Task: estimate the BLYP result for tin replacing antimony (Sn_{Sb}) in a sheet of ScGe2SbSe5 (1 out of 4) (remark: doubtful).
Answer: work function 6.15 eV

Task: estimate the LDA result for the (10-10) surface of VTaC2 (R-3m) (3.6 Å film).
Answer: work function 4.36 eV

Task: estimate the PBE result for the (11-20) facet of Ti4C3N (R-3m, #166) (6.0 Å thin film).
Answer: work function 3.38 eV

Q: What does WC give for the (11-20) surface of CoCu (P-6m2) (7.4 Å film)?
A: The work function is 4.33 eV.

Task: estimate the PBEsol result for a thin (0001)-oriented layer of Fe3Ni2 (thickness ≈ 8 Å, indexed as {111} in the underlying cubic cell, Ru substituted for the outermost Fe).
Answer: work function 3.68 eV

Task: estimate the r2SCAN result for the (110) facet of TiTaSi4 (F222, #22) (4.1 Å thin film).
Answer: work function 3.81 eV

Q: What does PBEsol give for the (100) surface of CeNi2Ge2 (I4/mmm) (8.2 Å film)?
A: The work function is 4.01 eV.

Task: estimate the PBEsol result for a (11-20) film of BeZrB (about 8 Å thick (on the ordered crystal's own axes), with Ti for the outermost Be).
Answer: work function 3.63 eV

Q: What does PBE+D3 give for a neutral Ga vacancy (site 3 of 3) in a sheet of GaTe (36-atom cell)?
A: The work function is 5.03 eV.

Q: What does LDA give for the (100) facet of WTi5C6 (C2/m, #12) (6.4 Å thin film)?
A: The work function is 4.34 eV.

Q: What does r2SCAN give for the (0001) surface of Mn3Sn (P63/mmc) (6.5 Å film)?
A: The work function is 4.24 eV.

Task: estimate the PBE result for the (11-20) surface of PtCuAl3 (P3m1) (8.5 Å film).
Answer: work function 4.64 eV

Q: What does PBE give for the (010) surface of MgCdZn2O4 (Amm2) (4.0 Å film)?
A: The work function is 5.63 eV.

Task: estimate the PBEsol result for the (10-10) facet of delta′-niobium nitride (5.1 Å thin film).
Answer: work function 3.60 eV
Experimentally, NbN (phase not stated) has a work function of 3.92 eV.

Q: What does LDA give for a (100) film of CaPd2As2 (about 9 Å thick (on the ordered crystal's own axes), with Ge for the outermost As)?
A: The work function is 4.36 eV.

Task: estimate the PBEsol result for the (11-20) facet of CdCuS2 (P3m1, #156) (5.7 Å thin film).
Answer: work function 5.62 eV

Q: What does PBEsol give for the (11-20) facet of ZrV2CN2 (P3m1, #156) (4.5 Å thin film)?
A: The work function is 3.69 eV.

Task: estimate the LDA result for a sheet of Mo3SnTe8 (Pm) (1 layer) (remark: doubtful).
Answer: work function 4.77 eV

Q: What does PBEsol give for the (001) facet of vanadium dioxide(R) (7.0 Å thin film)?
A: The work function is 4.70 eV.
In experiments on VO2 (P21/c), the work function is 4.81 eV.

Q: What does r2SCAN give for a thin (001)-oriented layer of MoNi (~11 Å thick ({001} of the parent tetragonal lattice), outermost Mo replaced by W) (remark: doubtful)?
A: The work function is 4.32 eV.

Q: What does r2SCAN give for the (100) facet of orthorhombic nickel germanide (10.8 Å thin film)?
A: The work function is 4.76 eV.

Task: estimate the PBE result for the (001) facet of B33 HfNi (4.1 Å thin film).
Answer: work function 4.05 eV

Task: estimate the r2SCAN result for the (010) facet of CoNiGeSi (Pmn21, #31) (15.8 Å thin film).
Answer: work function 4.76 eV

Q: What does PBE give for the (11-20) facet of FeNiTe2 (P-3m1, #164) (7.8 Å thin film) (remark: doubtful)?
A: The work function is 4.19 eV.

Q: What does PW91 give for the (001) facet of molybdenum digermanide (MoGe2) (Pnma, #62) (4.3 Å thin film)?
A: The work function is 3.82 eV.

Task: estimate the PBE result for a thin (100)-oriented layer of hafnium oxide (HfO2) (~7 Å thick, outermost O replaced by Se) (remark: doubtful).
Answer: work function 3.82 eV

Q: What does rev-vdW-DF2 give for the (001) facet of orthorhombic chromium monoboride (7.2 Å thin film)?
A: The work function is 5.00 eV.
Experimentally, CrB (Cmcm) has a work function of 3.03 eV (298 K).

Q: What does optB86b-vdW give for the (11-20) facet of layered lithium cobalt oxide (R-3m, #166) (7.0 Å thin film)?
A: The work function is 4.53 eV.
As measured, LiCoO2 (R-3m) has a work function of 4.36 eV (p-type).

Task: estimate the PBE result for the (11-20) facet of ordered W0.5Mo0.5N (P3m1, #156) (8.7 Å thin film).
Answer: work function 4.20 eV

Task: estimate the PBE result for the (010) facet of SnPb2SiCGe3 (Amm2, #38) (8.3 Å thin film).
Answer: work function 4.32 eV

Task: estimate the PBE result for the (010) surface of WMo2 (Fmmm) (9.0 Å film).
Answer: work function 4.69 eV

Q: What does PBE give for the (110) facet of Fe2Co (Cmme, #67) (5.8 Å thin film)?
A: The work function is 4.28 eV.